Task: estimate the DFT-r2SCAN result for the fluorine-hydrogen pair (F_O–H_i) in anatase (TiO2) (charge +2, C1 but nearly Cs symmetry, local vibrational mode: the highest of 2, mainly a stretch of O-H) (remark: the defect's name may not fit its relaxed structure).
Answer: v = 0 → 1 transition wavenumber in this mode's one-dimensional anharmonic potential 3389 cm⁻¹, anharmonic first-overtone frequency 6586 cm⁻¹, anharmonic v = 0 → 1 transition wavenumber on deuteration (H → D) 2502 cm⁻¹, hydrogen-to-deuterium ratio of anharmonic vibrational wavenumbers 1.355 and (ν_anh − ν_harm)/ν_harm -5.1 %

Task: estimate the DFT-r2SCAN result for Cd on Ga's site next to interstitial H in wurtzite GaN (P63mc) (charge 0, Cs symmetry, local vibrational mode: the highest of 4, mainly a stretch of N-H).
Answer: v = 0 → 1 transition wavenumber in this mode's one-dimensional anharmonic potential 3147 cm⁻¹, anharmonic first-overtone frequency 6126 cm⁻¹, anharmonic v = 0 → 1 transition wavenumber on deuteration (H → D) 2328 cm⁻¹, hydrogen-to-deuterium ratio of anharmonic vibrational wavenumbers 1.352 and (ν_anh − ν_harm)/ν_harm -4.9 %

Q: What does DFT-r2SCAN give for the fluorine-hydrogen pair (F_i–H_i) in monoclinic ZrO2 (P2_1/c) (charge 0, C1 symmetry, local vibrational mode: the highest of 2, mainly a stretch of O-H) (remark: the structure may be metastable in r2SCAN; the neighbours' giving way would lower it by roughly 2%)?
A: The v = 0 → 1 transition wavenumber in this mode's one-dimensional anharmonic potential is 3413 cm⁻¹, the anharmonic first-overtone frequency is 6627 cm⁻¹, the anharmonic v = 0 → 1 transition wavenumber on deuteration (H → D) is 2521 cm⁻¹, the hydrogen-to-deuterium ratio of anharmonic vibrational wavenumbers is 1.354 and the (ν_anh − ν_harm)/ν_harm is -5.3 %.

Q: What does DFT-r2SCAN give for the vacancy-hydrogen pair (Vac_Zn–H_i) in InGaZnO4 (P2/m) (Ga and Zn ordered in rows, charge -1, Cs symmetry, local vibrational mode: the highest of 3, mainly a stretch of O-H)?
A: The v = 0 → 1 transition wavenumber in this mode's one-dimensional anharmonic potential is 3344 cm⁻¹, the anharmonic first-overtone frequency is 6495 cm⁻¹, the anharmonic v = 0 → 1 transition wavenumber on deuteration (H → D) is 2472 cm⁻¹, the hydrogen-to-deuterium ratio of anharmonic vibrational wavenumbers is 1.353 and the (ν_anh − ν_harm)/ν_harm is -5.3 %.

Q: What does DFT-r2SCAN give for the chlorine-hydrogen pair (Cl_S–H_i) in molybdenite (MoS2) (P6_3/mmc) (2H polytype, at the measured lattice, charge 0, Cs symmetry, local vibrational mode: the highest of 5, mainly a stretch of Mo-H)?
A: The v = 0 → 1 transition wavenumber in this mode's one-dimensional anharmonic potential is 2033 cm⁻¹, the anharmonic first-overtone frequency is 3961 cm⁻¹, the anharmonic v = 0 → 1 transition wavenumber on deuteration (H → D) is 1466 cm⁻¹, the hydrogen-to-deuterium ratio of anharmonic vibrational wavenumbers is 1.387 and the (ν_anh − ν_harm)/ν_harm is -4.7 %.

Q: What does DFT-r2SCAN give for Sb on Si's site next to interstitial H in diamond cubic Si (Fd-3m) (charge 0, C3v symmetry, local vibrational mode: the highest of 2, mainly a stretch of Si-H) (remark: the neighbours' giving way would lower it by roughly 2%)?
A: The v = 0 → 1 transition wavenumber in this mode's one-dimensional anharmonic potential is 1634 cm⁻¹, the anharmonic first-overtone frequency is 3171 cm⁻¹, the anharmonic v = 0 → 1 transition wavenumber on deuteration (H → D) is 1190 cm⁻¹, the hydrogen-to-deuterium ratio of anharmonic vibrational wavenumbers is 1.374 and the (ν_anh − ν_harm)/ν_harm is -5.7 %.

Q: What does DFT-r2SCAN give for Ti on Hf's site next to interstitial H in HfSiO4 (I41/amd) (charge +1, C1 symmetry, local vibrational mode: the highest of 4, mainly a stretch of O-H) (remark: the neighbours' giving way would lower it by roughly 3%)?
A: The v = 0 → 1 transition wavenumber in this mode's one-dimensional anharmonic potential is 3132 cm⁻¹, the anharmonic first-overtone frequency is 6003 cm⁻¹, the anharmonic v = 0 → 1 transition wavenumber on deuteration (H → D) is 2328 cm⁻¹, the hydrogen-to-deuterium ratio of anharmonic vibrational wavenumbers is 1.345 and the (ν_anh − ν_harm)/ν_harm is -7.0 %.

Task: estimate the DFT-r2SCAN result for interstitial H next to interstitial H in zinc-blende GaAs (F-43m) (charge 0, Cs but nearly D2d symmetry, local vibrational mode: the highest of 4, mainly a stretch of H-H).
Answer: v = 0 → 1 transition wavenumber in this mode's one-dimensional anharmonic potential 3826 cm⁻¹, anharmonic first-overtone frequency 7339 cm⁻¹, anharmonic v = 0 → 1 transition wavenumber on deuteration of both H sites 2770 cm⁻¹, hydrogen-to-deuterium ratio of anharmonic vibrational wavenumbers 1.381 and (ν_anh − ν_harm)/ν_harm -7.3 %

Task: estimate the DFT-r2SCAN result for the vacancy-hydrogen pair (Vac_N–H_i) in h-BN (P6_3/mmc) (at the measured lattice, charge -1, C1 but nearly Cs symmetry, local vibrational mode: the only one, mainly a stretch of B-H).
Answer: v = 0 → 1 transition wavenumber in this mode's one-dimensional anharmonic potential 2675 cm⁻¹, anharmonic first-overtone frequency 5259 cm⁻¹, anharmonic v = 0 → 1 transition wavenumber on deuteration (H → D) 1992 cm⁻¹, hydrogen-to-deuterium ratio of anharmonic vibrational wavenumbers 1.343 and (ν_anh − ν_harm)/ν_harm -3.3 %

Task: estimate the DFT-r2SCAN result for the hydrogen-hydrogen pair (H_i–H_i) in AlN (charge 0, C3v symmetry, local vibrational mode: the highest of 3, mainly a stretch of H-H).
Answer: v = 0 → 1 transition wavenumber in this mode's one-dimensional anharmonic potential 4040 cm⁻¹, anharmonic first-overtone frequency 7834 cm⁻¹, anharmonic v = 0 → 1 transition wavenumber on deuteration of both H sites 2909 cm⁻¹, hydrogen-to-deuterium ratio of anharmonic vibrational wavenumbers 1.389 and (ν_anh − ν_harm)/ν_harm -5.8 %

Q: What does DFT-r2SCAN give for the boron-hydrogen pair (B_Mg–H_i) in MgO (charge 0, C3v symmetry, local vibrational mode: the highest of 4, mainly a stretch of B-H)?
A: The v = 0 → 1 transition wavenumber in this mode's one-dimensional anharmonic potential is 2976 cm⁻¹, the anharmonic first-overtone frequency is 5875 cm⁻¹, the anharmonic v = 0 → 1 transition wavenumber on deuteration (H → D) is 2204 cm⁻¹, the hydrogen-to-deuterium ratio of anharmonic vibrational wavenumbers is 1.351 and the (ν_anh − ν_harm)/ν_harm is -2.5 %.

Task: estimate the DFT-r2SCAN result for C on Si's site next to interstitial H in β-Si3N4 (P63/m) (charge +1, C1 symmetry, local vibrational mode: the highest of 5, mainly a stretch of N-H) (remark: the neighbours' giving way would lower it by roughly 1%).
Answer: v = 0 → 1 transition wavenumber in this mode's one-dimensional anharmonic potential 3471 cm⁻¹, anharmonic first-overtone frequency 6800 cm⁻¹, anharmonic v = 0 → 1 transition wavenumber on deuteration (H → D) 2556 cm⁻¹, hydrogen-to-deuterium ratio of anharmonic vibrational wavenumbers 1.358 and (ν_anh − ν_harm)/ν_harm -3.8 %

Task: estimate the DFT-r2SCAN result for the fluorine-hydrogen pair (F_O–H_i) in ZrSiO4 (I4_1/amd) (charge -1, C1 symmetry, local vibrational mode: the highest of 4, mainly a stretch of Si-H) (remark: a nearby empty level may soften the modes too much).
Answer: v = 0 → 1 transition wavenumber in this mode's one-dimensional anharmonic potential 2217 cm⁻¹, anharmonic first-overtone frequency 4374 cm⁻¹, anharmonic v = 0 → 1 transition wavenumber on deuteration (H → D) 1606 cm⁻¹, hydrogen-to-deuterium ratio of anharmonic vibrational wavenumbers 1.380 and (ν_anh − ν_harm)/ν_harm -2.7 %

Task: estimate the DFT-r2SCAN result for the carbon-hydrogen pair (C_Si–H_i) in alpha-quartz SiO2 (P3_221) (charge +1, C1 symmetry, local vibrational mode: the highest of 6, mainly a stretch of O-H).
Answer: v = 0 → 1 transition wavenumber in this mode's one-dimensional anharmonic potential 3512 cm⁻¹, anharmonic first-overtone frequency 6841 cm⁻¹, anharmonic v = 0 → 1 transition wavenumber on deuteration (H → D) 2593 cm⁻¹, hydrogen-to-deuterium ratio of anharmonic vibrational wavenumbers 1.355 and (ν_anh − ν_harm)/ν_harm -4.7 %

Q: What does DFT-r2SCAN give for the vacancy-hydrogen pair (Vac_Hf–H_i) in m-HfO2 (charge -1, at a 3-fold site of O, C1 symmetry, local vibrational mode: the highest of 3, mainly a stretch of O-H) (remark: the structure may be metastable in r2SCAN; the structure changed as it relaxed)?
A: The v = 0 → 1 transition wavenumber in this mode's one-dimensional anharmonic potential is 3444 cm⁻¹, the anharmonic first-overtone frequency is 6696 cm⁻¹, the anharmonic v = 0 → 1 transition wavenumber on deuteration (H → D) is 2545 cm⁻¹, the hydrogen-to-deuterium ratio of anharmonic vibrational wavenumbers is 1.353 and the (ν_anh − ν_harm)/ν_harm is -5.1 %.

Task: estimate the DFT-r2SCAN result for the lanthanum-hydrogen pair (La_Hf–H_i) in ordered Hf0.5Zr0.5O2 (Pc) (polar orthorhombic phase, Hf and Zr in alternate (001) planes, charge 0, C1 symmetry, local vibrational mode: the highest of 2, mainly a stretch of O-H) (remark: the neighbours' giving way would lower it by roughly 1%).
Answer: v = 0 → 1 transition wavenumber in this mode's one-dimensional anharmonic potential 3391 cm⁻¹, anharmonic first-overtone frequency 6586 cm⁻¹, anharmonic v = 0 → 1 transition wavenumber on deuteration (H → D) 2503 cm⁻¹, hydrogen-to-deuterium ratio of anharmonic vibrational wavenumbers 1.355 and (ν_anh − ν_harm)/ν_harm -5.2 %